Calculated properties

Crystal	Symmetry	Case	Method	Remark	Result
diamond cubic Si	Fd-3m	interstitial Os, in its lowest form at each charge	HSE	a charge isn't stable at this strain	Ev-referenced 0/-1 charge-state transition energy at -2% biaxial strain in the (001) plane, most favourable orientation 0.968 eV; Ev-referenced 0/-1 charge-state transition energy at +2% biaxial strain in the (001) plane, most favourable orientation 0.962 eV; (0/-1) charge transition level above the VBM at -1% strain under uniaxial stress along [110], most favorable defect orientation 1.040 eV; (0/-1) charge transition level above the VBM at +1% strain under uniaxial stress along [110], most favorable defect orientation 1.088 eV
pristine Ru(0001)	-	(cyclopentadienyl)tris(dimethylamido)hafnium adsorbed on a full inhibitor layer of aniline (bound by aniline → C6H6N* + ½ H2; 1.9 per nm²), supercell area 1.57 nm², p_gas = 10 Pa	transition-state theory on r2SCAN+rVV10	not checked against measurements; with estimated vibrations	log10 θ_mol,eq (fractional, non-reactive) at 250 °C -5.0
gas-phase reaction GeCl3(OSiH3) → GeCl3 + OSiH3	-	-	a collision-limit estimate on CCSD(T)//PBE0-D3(BJ)	not checked against measurements	log10(k∞,max/s⁻¹) at 200 °C -29.9; log10(k∞,max/s⁻¹) at 300 °C -21.5; log10(k∞,max/s⁻¹) at 400 °C -15.5
β-Si3N4(0001) with 6.0 NH2 and 6.0 NH per nm²	-	reaction N-SiH(NMe2)2* + N2H4 → N-SiH(NMe2)(NHNH2)* + HNMe2 (co-reactant's ligand exchange; following N-H* + SiH(NMe2)3 → N-SiH(NMe2)2* + HNMe2; the grafted Si is bonded to one NH of the surface), 1.50 nm² cell	r2SCAN+rVV10	not checked against measurements	adsorption energy prior to reaction, negative for binding -0.52 eV; E(separated products) − E(separated reactants) 0.14 eV; overall reaction energy at the best site found, separated reactants to separated products -0.07 eV; energy of reaction from isolated reactants to adsorbed products, before any product desorbs -0.26 eV; desorption energy of the gaseous product 0.40 eV
substrate-free Hf0.5Zr0.5O2 film with a thickness of 6 cation layers, cut parallel to the (111) plane of the polar Pca21 crystal	-	Ps along c, interleaved Hf and Zr atomic layers, H⁺(ads) on the negative surface and OH⁻(ads) on the positive, 1 each per 45 Å² cell	r2SCAN+rVV10	not checked against measurements	mean d(M–O_2c) at the P⁺ surface 2.02 Å; mean net Bader charge of O coordinated to 2 metal atoms at the positive polar face -1.28 e; mean d(M–O_3c) at the P⁺ surface 2.18 Å; mean net Bader charge of O coordinated to 3 metal atoms at the positive polar face -1.33 e; mean d(M–O_4c) at the P⁺ surface 2.19 Å; mean net Bader charge of O coordinated to 4 metal atoms at the positive polar face -1.35 e
N on S's site in free-standing monolayer 1T-SnS2	-	-	rev-vdW-DF2	not checked against measurements	formation energy for q = 0, chemical potentials from N2 gas and α-S 2.77 eV
wurtzite AlN with Mg on 6.25% of the cation sites and Mo on 2.08% of the cation sites	-	stress-free, one quasi-random Al44Mg3MoN48 cell	r2SCAN+rVV10	-	cell volume normalised by the number of cation sites 21.14 Å³; c/a 1.593; mean u parameter 0.3833
reaction of adsorbed Zn(C2H5) with adsorbed MoO2F2 to form adsorbed Zn(C2H5)F and MoO2F on Mo(110)	-	-	harmonic transition-state theory on rev-vdW-DF2	this method missed its lab check on barriers; only an estimate, as no saddle converged	log10 of the forward reaction rate per site in s⁻¹ at unit coverages and 200 °C 8.1; log10 of the forward reaction rate per site in s⁻¹ at unit coverages and 300 °C 9.0; log10 of the forward reaction rate per site in s⁻¹ at unit coverages and 400 °C 9.6; base-10 logarithm of the per-site reverse rate constant in s⁻¹ at 300 °C and unit coverages 10.5
gas-phase reaction Li(OEt) → Li(OH) + C2H4	-	-	transition-state theory on CCSD(T)//PBE0-D3(BJ)	not checked against measurements	log10 of the high-pressure-limit rate constant in s⁻¹ at 200 °C -13.6; log10 of the high-pressure-limit rate constant in s⁻¹ at 300 °C -8.9; log10 of the high-pressure-limit rate constant in s⁻¹ at 400 °C -5.5
low quartz (silicon(IV) oxide)	-	zinc incorporated on the silicon sublattice (Zn_Si)	DD-RSH-CAM	-	300 K emission peak width (FWHM) for capture of a CBM electron by the -1 charge state 0.95 eV
substitutional fluorine impurity (F_O) in low-density (4.75 g cm⁻³) amorphous InGaZnO4	-	mean over sites, Fermi level at the conduction band minimum, against ½F2 and ½O2	r²SCAN	a learned potential made the glass; not checked against measurements	charged-state formation energy (q = +1) -0.79 eV
GaP	F-43m	Al on Ga's site at the intrinsic stacking fault on (111), charge 0	r2SCAN (VASP)	-	Bader charge of Al at the site nearest the fault plane 2.1 e; minimum Al–P separation for the site nearest the fault plane 2.365 Å; off-center displacement of Al at the site closest to the fault plane 0.01 Å; QTAIM charge of Al at a site remote from the fault 2.1 e; shortest Al–P bond length far from the fault 2.363 Å; Al off-site displacement (far from the fault plane) 0.00 Å
hydroxylated monoclinic ZrO2 (-111) surface with a bridging OH density of 4.5 nm⁻²	-	reaction O-H* + Hf(NMe2)4 → O-Hf(NMe2)3* + HNMe2 (Hf(NMe2)4 = tetrakis(dimethylamido)hafnium) at a full inhibitor layer of acetic acid (bound by AcOH + OH* → C2H3O2* + H2O; 4.5 per nm²), less one molecule per cell,, supercell area 1.33 nm², p_gas = 10 Pa	transition-state theory on optB88-vdW//r2SCAN+rVV10	not checked against measurements; from a constrained structure, not a true saddle; with estimated vibrations	log10 of the site-normalised net rate (s⁻¹) at 150 °C, parallel reactions not considered 4.1; log10 of the site-normalised net rate (s⁻¹) at 250 °C, parallel reactions not considered 3.8; log10 of the site-normalised net rate (s⁻¹) at 350 °C, parallel reactions not considered 2.1
gas-phase reaction BiH2(NEtMe) → BiH2 + NEtMe	-	-	PBE0-D3(BJ)	-	Bi-N bond distance to the departing ligand in the reactant complex 2.153 Å; Σ(Wiberg-Mayer bond orders) to the leaving ligand 0.86; relaxed bond force constant k_relaxed for the bond that dissociates 205 N/m; Bader charge of the leaving ligand in the reactant -0.45 e; bond snapping energy (electronic, unrelaxed fragments) 180 kJ/mol
gas-phase reaction MoO2Br2 + Si(OH)2(OSiH3)2 → MoO2(OSi(OH)(OSiH3)2)Br + HBr	-	second reactant: a molecular model of a geminal silanol; surface modeled: silica	transition-state theory with Eckart tunneling on PBE0-D3(BJ)//ωB97X-D3(BJ)	not checked against measurements; another of the model's groups binds in the highest saddle, which may lie too low	log₁₀[k∞(100 °C)/(cm³ molec⁻¹ s⁻¹)] -21.3; log₁₀[k∞(200 °C)/(cm³ molec⁻¹ s⁻¹)] -20.4; log₁₀[k∞(300 °C)/(cm³ molec⁻¹ s⁻¹)] -19.8; log₁₀[k∞(400 °C)/(cm³ molec⁻¹ s⁻¹)] -19.3
V3S	I-42m	r2SCAN-relaxed structure	r2SCAN + Boltzmann transport with a constant mean free path	not checked against measurements	orbital contribution to the transverse MR ratio (3-axis avg., B·λ = 100 T·nm) 1.7 %; orbital contribution to the transverse MR ratio (3-axis avg., B·λ = 1000 T·nm) 57 %; orbital Δρ/ρ (B ∥ I, three-axis average, Bℓ = 100 T nm) 1.1 %; orbital Δρ/ρ (B ∥ I, three-axis average, Bℓ = 1000 T nm) 35 %
amorphous HfO2 with 6.7 OH/nm²	-	reaction O-H* + MoO2Cl2 → O-MoO2Cl* + HCl at a full inhibitor layer of trimethoxy(propyl)silane (bound by Si(nPr)(OMe)3 + H* → SiC5H13O2* + CH4O; 2.5 per nm²), less one molecule per cell,, supercell area 1.19 nm², p_gas = 10 Pa	transition-state theory on optB88-vdW//r2SCAN+rVV10	not checked against measurements; an unconfirmed saddle; one patch of a glass that a learned potential made; with estimated vibrations	Arrhenius Ea of the reaction from the adsorbed state at 400 °C 0.77 eV; base-10 logarithm of the unimolecular rate constant from the adsorbed state in s⁻¹ at 400 °C 7.5; log10 of the reverse rate constant in s⁻¹ at 400 °C 10.9; decadic logarithm of the reaction probability per incident molecule at 400 °C 0.0
NH3(a) → NH2(a) + H(a) on the Ni(111) facet	-	-	harmonic transition-state theory on optB88-vdW//rev-vdW-DF2	the same calculation in rev-vdW-DF2 missed its lab check on barriers	log10(k1/s⁻¹), forward step, T = 200 °C -0.2; log10(k1/s⁻¹), forward step, T = 300 °C 2.0; log10(k1/s⁻¹), forward step, T = 400 °C 3.5; base-10 logarithm of the per-site reverse rate constant in s⁻¹ at 300 °C and unit coverages 2.6; log10 of the reactive uptake coefficient per gas-surface collision at T = 300 °C -5.3
non-crystalline In–Ga–Zn oxide with [In]:[Ga]:[Zn] = 3:1:2	-	In atom (bonded to 6 O; 3.89 Å from the defect) at interstitial H (charge -1; as a hydroxyl; nearest metals Zn at 2.5 Å, Ga at 2.6 Å, Zn at 2.6 Å, Zn at 2.6 Å and In at 2.7 Å)	HSE06 on r2SCAN geometries	such values missed their lab check, which had only other elements; a learned potential made the glass; it may ionize in a larger cell; metals trap two of the electrons, and in HSE06 such forms are almost never as stable as charge +1; includes a lasting rearrangement of the glass; the sign means little, as η is near 1	¹¹⁵In NQCC (C_Q) 177 MHz
3-monolayer-thick MoS2 film stacked as AbA CaC AbA	-	bottom-up stacking notation, uppercase anions, clamped-ion calculation in an external out-of-plane field D/ε0 (up is positive)	LDA	not checked against measurements	electronic polarizability per area α⊥/ε_0 (from the slope of the potential step versus applied field) 15.60 Å
elementary step Ti(CH3)Cl3* + AlCl2* → Ti(CH3)Cl2* + AlCl3* on the Al-terminated (110) surface of γ-TiAl	-	-	harmonic transition-state theory on RPBE//rev-vdW-DF2	-	log10 of the forward reaction rate per site in s⁻¹ at unit coverages and 200 °C 7.4; log10 of the forward reaction rate per site in s⁻¹ at unit coverages and 300 °C 8.3; log10 of the forward reaction rate per site in s⁻¹ at unit coverages and 400 °C 8.9
sinoite (disilicon dinitride oxide)	-	phosphorus incorporated on the silicon sublattice (P_Si), charge 0, spin 1/2, about C1 symmetry, nucleus: O with 2 Si at 1.61 Å, 3.82 Å from the atom with the most spin	HSE	this charge is never the stable one	¹⁷O principal hyperfine coupling constant (smallest in magnitude) -6.50 MHz; ¹⁷O A-tensor eigenvalue of intermediate magnitude -6.79 MHz; principal component of A(¹⁷O) with the largest absolute value -8.55 MHz; core contribution to the ¹⁷O Fermi contact term 0.29 MHz
CoI2 adsorbed on the Co (0001) facet	-	-	rev-vdW-DF2	this method missed its lab check	adsorption energy ΔE_ads (exothermic negative) -4.23 eV; formation energy relative to Co(s), HI(g) and H2(g) -3.15 eV
hydrogen interstitial (H_i) in a-In-Ga-Zn-O with In:Ga:Zn = 1:1:4	-	average for O sites with 1 In, 1 Ga and 1 Zn nearest neighbors	r²SCAN	a learned potential made the glass; not checked against measurements	ΔE vs the average O site for the +1 charge state -0.12 eV